compound	space group	system	theory	remark	result
platinum cobalt silicide PtCo3Si4	R3	-	DFT (LDA)	doubtful: it includes the strain energy of another functional's geometry	ΔEf -0.64 eV/atom
Ti-Ta-Pd-Al compound TiTaPdAl3	Amm2	-	DFT-PBEsol	-	bulk modulus B0 149 GPa
Ru3As7P5	P1	+2% uniaxial strain along [010]	DFT (r2SCAN)	-	frequency of the lowest Γ-point optical mode (negative values denote imaginary frequencies) 124.5 cm^-1
infinite-layer SrCuO2	-	-	r²SCAN-L	-	electronic density of states near the Fermi level (within about 0.2 eV) 0.186 states/eV per atom; mean magnitude of the group velocity on the Fermi surface 6.531 10⁵ m/s
scandium oxysulfide	P-3m1	-	MACE-MPA-0+D3(BJ) (machine-learned potential)	-	elastic modulus C44 84.41 GPa; ν_VRH 0.261; longitudinal acoustic velocity (polycrystalline average) 7.719 km s⁻¹; polycrystalline shear wave velocity 4.389 km s⁻¹; θD from the mean sound velocity 611.4 K
Ag2CdGeS3Se	Cm	-	HSE12s	without LO-TO splitting	highest Γ-point phonon frequency 383 cm^-1
Cd5OS4	I-4m2	-	PET-OMAD-S (machine-learned potential)	-	frequency of the lowest Γ-point optical mode (negative values denote imaginary frequencies) 35.68 cm^-1; mean phonon thermal conductivity κph at a temperature of 300 K 6.250 W/(m K); κL perpendicular to c at 300 K 7.287 W/(m K); isotropic average of the lattice thermal conductivity tensor at 300 K in the absence of isotopic disorder 6.429 W/(m K)
ordered Mg0.5Cd0.25Zn0.25O	Pmmm	-	rVV10	-	polycrystalline shear wave velocity 3.636 km s⁻¹; θD from the mean sound velocity 543.0 K
Pb3ZnSSe3	Amm2	-	PET-OMAD-S (machine-learned potential)	-	ΔEf -0.48 eV/atom
ordered Rb0.5K0.5TlAu2Te2	C2/m	-	LAK	-	calculated Eg 0.00 eV
Sc2ZrGaO	P4/mmm	-	DFT-PBEsol	-	elastic modulus C33 226.2 GPa; elastic modulus C44 43.38 GPa; orientationally averaged unscreened plasma frequency 3.716 eV; basal-plane Drude plasma energy ħω_p 3.758 eV; Drude plasma frequency for light polarized along c 3.630 eV; bulk resistivity × MFP, directional mean 13.52 10⁻¹⁶ Ω m²
scandium aluminum nitride ScAl5N6	P31m	-	DFT-PBEsol	-	Voigt–Reuss–Hill shear modulus 95.79 GPa; VRH Young's modulus 245.9 GPa; elastic modulus C11 331.7 GPa; elastic modulus C12 145.1 GPa; elastic modulus C13 121.5 GPa
In5NP3As	Imm2	-	hybrid DFT (HSE06)	-	calculated Eg 0.52 eV
AlGaP2O8	C2	-	BEEF-vdW	-	ΔEf -2.43 eV/atom
NdTaSbO	P4/nmm	-	SevenNet-l3i5 (machine-learned potential)	without LO-TO splitting	highest Γ-point phonon frequency 418 cm^-1
Ti-Cu-Al compound TiCuAl5	P4/mmm	-	hybrid DFT (HSE06)	-	frequency of the lowest Γ-point optical mode (negative values denote imaginary frequencies) 147.6 cm^-1
Mn-In compound MnIn	P6/mmm	+2% uniaxial strain along [11-20]	SevenNet-0 (machine-learned potential)	-	atomic volume 19.9 Å³ per atom
Al4P3As	R3m	-	hybrid DFT (HSE06)	-	calculated minimum direct band gap 3.036 eV
ordered Sn0.25Si0.75	P2/m	-	hybrid DFT (HSE06)	-	calculated Eg 0.60 eV
CrB-type YGe	Cmcm	-	DFT (r2SCAN)	-	electronic density of states near the Fermi level (within about 0.4 eV) 0.472 states/eV per atom; highest zone-center phonon frequency of the computed cell 207.5 cm^-1
BaLaHf2O5	P4/mmm	-	DFT-PBEsol	-	frequency of the lowest Γ-point optical mode (negative values denote imaginary frequencies) 72.82 cm^-1; ρph(300 K) in the ab plane 59.73 μΩ cm; c-axis resistivity due to electron-phonon scattering at 300 K 341.1 μΩ cm; electron mean free path at 300 K 4.699 nm
strontium gold oxide Sr2AuO4	I4/mmm	-	DFT-PBEsol	-	elastic modulus C33 263.2 GPa; elastic modulus C44 49.51 GPa; ν_VRH 0.303; longitudinal acoustic velocity (polycrystalline average) 5.255 km s⁻¹; polycrystalline shear wave velocity 2.796 km s⁻¹; θD from the mean sound velocity 380.9 K
Al-Ni compound Al3Ni2	Immm	-2% biaxial strain in the (100) plane	DFT-PBEsol	-	atomic volume 12.8 Å³ per atom
ordered Mg0.5Zn0.5O	P-4m2	at 4.5 GPa	DFT-PBEsol	-	atomic volume 11.5 Å³ per atom